DFT results

[r2SCAN] Au5Ni4 (C2/m) (remark: doubtful): total magnetic moment per atom = 0.21 μB/atom
[PBEsol] K2PbMnV2O8 (P-3m1), using the K2BaMnV2O8 cell parameters: total magnetic moment per atom = 0.36 μB/atom
[HLE16] PbNi2Br6 (P-31m): total magnetic moment per atom = 0.44 μB/atom
[r2SCAN] NaBaVF6 (P312), +0.5% biaxial strain in the (0001) plane: total magnetic moment per atom = 0.22 μB/atom
[LDA] CrIr3 (Pm-3m), -0.75% uniaxial strain along [111]: total magnetic moment per atom = 0.25 μB/atom
[BEEF-vdW] PbBi3Fe3TiO12 (R3): total magnetic moment per atom = 0.75 μB/atom
[v2-sregTM] Co5Ni (Cmmm), +1.6% [100] uniaxial strain, lateral dimensions fixed: total magnetic moment per atom = 1.56 μB/atom
[r2SCAN+rVV10] C8H24Cl2CuN4O8 (P-1): total magnetic moment per atom = 0.02 μB/atom